Calculated properties

HSE06 ΔSCF run on a-Al₂O₃-coated a-InGaZnO₄, O atom (bonded to 3 Al at 1.73 to 1.90 Å; 4.3 Å from the defect's centre; 2.1 Å into the amorphous Al2O3 from the interface) at an O vacancy with 2 N in place of 2 O beside it (charge 0; 0.6 Å into the amorphous InGaZnO4 from the interface) in a stack (remark: atoms' shifts narrowly missed their lab check; one small model of the interface; includes a wider rearrangement of the stack) finished: O 1s core-level shift relative to the same atom in the defect-free structure = 0.06 eV
HSE06 ΔSCF on r2SCAN geometries run on a-InGaZnO₄ (cooling rate 3 K/ps), O atom (neighbours Zn at 1.96 Å (which has 5 O), Zn at 1.99 Å (4 O), Zn at 2.00 Å (4 O), In at 2.21 Å (6 O)), melt-quench model no. 6, without defects (remark: not checked against measurements; a learned potential made the glass) finished: E_B(O 1s) − ⟨E_B(O 1s, defect-free film)⟩ = -0.38 eV
HSE06 ΔSCF run on SiO₂/GaN (polar faces), O atom (bonded to 1 Si at 1.54 Å and 1 Ga at 1.85 Å with an angle of 155°; 2.6 Å from the defect's centre; 1.0 Å into the amorphous SiO2 from the interface at the Ga face (0001) of GaN) at an O vacancy (charge +2; 0.7 Å into the amorphous SiO2 from the interface at the Ga face (0001) of GaN) in a stack (remark: atoms' shifts narrowly missed their lab check; one small model of the interface) finished: ΔBE(O 1s) vs. the interior mean of defect-free amorphous SiO₂ = 0.95 eV
PBEsol ΔSCF on r2SCAN+rVV10 geometries run on bare Ru(0001), O atom (bonded to C; one of 3 alike) of intact adsorbed Cr(CO)6, coverage 0.99 per nm² (remark: not checked against measurements; at best metastable, as a reacted form is lower; a charge-transfer final state, so the main line may lie higher) finished: ΔBE(O 1s) vs. O bonded to C in Cr(CO)₆(g) (adsorbate-free surface work function Φ added) = -1.95 eV
PBEsol ΔSCF on r2SCAN geometries run on tetragonal strontium titanium oxide [#140], La_Sr–V_Ti, charge -3, atom: O with 1 Ti at 1.80 Å, 1 La at 2.51 Å and 3 Sr at 2.52 to 2.84 Å, 2.1 Å from the defect (remark: such values missed their lab check) finished: O 1s XPS chemical shift vs. the equivalent site in the defect-free crystal = -0.41 eV, O 1s core-level binding energy shift relative to the average over O sites in the perfect crystal = -0.42 eV
HSE06 ΔSCF run on 4H-SiC slab with SiO₂-covered polar surfaces, O atom (bonded to 2 Si at 1.60 to 1.61 Å with an angle of 150°; 3.1 Å from the defect's centre; 3.6 Å into the amorphous SiO2 from the interface at the Si face (0001) of 4H-SiC) at an O vacancy with added 2 H (charge 0; 1.0 Å into the amorphous SiO2 from the interface at the Si face (0001) of 4H-SiC) in a stack (remark: atoms' shifts narrowly missed their lab check; one small model of the interface) finished: O 1s core-level shift relative to the same atom in the defect-free structure = -0.16 eV
PBEsol ΔSCF on r2SCAN+rVV10 geometries run on α-cristobalite SiO₂(101) surface with 4.9 single silanol groups per nm², O atom (in C3H9O5Si; bonded to O and C) of the adsorbed product of the step O-SiMe(OMe)2* + O3 → O-Si(OMe)2(OOOMe)* (earlier: SiMe(OMe)3 binds at O-H and loses OMe as MeOH), surface coverage 0.61 nm⁻² (remark: not checked against measurements; the product may have lower forms; less sure, as electrons probably drifted into a level that the hole pulls down) finished: O 1s core-level shift with respect to O bound to another O in gaseous O₃ = -1.71 eV
PBEsol ΔSCF on r2SCAN geometries run on C-type scandium(III) oxide, F_O–V_O, charge -3, atom: O with 4 Sc at 2.04 to 2.41 Å, 5.5 Å from the defect (remark: such values missed their lab check) finished: O 1s core-level binding energy shift from the defect-free crystal = -0.89 eV
HSE06 ΔSCF run on amorphous Hf0.5Zr0.5O2 on amorphous SiO2, O atom (bonded to 3 Hf at 1.99 to 2.27 Å; 3.3 Å from the defect's centre; 4.3 Å into the amorphous Hf0.5Zr0.5O2 from the interface) at interstitial H (charge -2; spin moment 1 μB; 4.5 Å into the amorphous Hf0.5Zr0.5O2 from the interface) in a stack (remark: atoms' shifts narrowly missed their lab check; one small model of the interface; the mean of any spin-split line; includes a wider rearrangement of the stack) finished: ΔBE(O 1s) vs. the interior mean of defect-free amorphous Hf₀.₅Zr₀.₅O₂ = -0.76 eV
LAK ΔSCF on r2SCAN geometries run on amorphous In-Zn oxide (In:Zn = 1:2), O atom (of a hydroxyl; neighbours Zn at 2.03 Å (which has 5 O), Zn at 2.05 Å (4 O), In at 2.26 Å (6 O); H at 0.969 Å; 0.97 Å from the defect) at interstitial H (charge +1; as a hydroxyl; nearest metals Zn at 2.4 Å, Zn at 2.4 Å, Zn at 2.5 Å, Zn at 2.6 Å and In at 2.8 Å) (remark: a learned potential made the glass; without the cell's charged background, about 0.2 eV higher per unit of positive charge) finished: E_B(O 1s) − ⟨E_B(O 1s, defect-free film)⟩ = 2.13 eV
PBEsol ΔSCF on r2SCAN geometries run on periclase (magnesia), B_Mg–B_Mg, charge +2, atom: O with 1 B at 1.38 Å and 3 Mg at 2.07 to 2.15 Å, 1.4 Å from the defect (remark: such values missed their lab check) finished: O 1s core-level binding energy shift from the defect-free crystal = 2.12 eV
HSE06 ΔSCF run on a-HfO₂-coated a-SiO₂, O atom (bonded to 2 Si at 1.67 to 1.68 Å and 1 Hf at 2.38 Å; 2.6 Å from the defect's centre; 1.5 Å into the amorphous SiO2 from the interface) at interstitial H (charge -1; 1.8 Å into the amorphous SiO2 from the interface) in a stack (remark: atoms' shifts narrowly missed their lab check; one small model of the interface; includes this model's interface dipole) finished: ΔBE(O 1s) vs. the interior mean of defect-free amorphous HfO₂ = 1.56 eV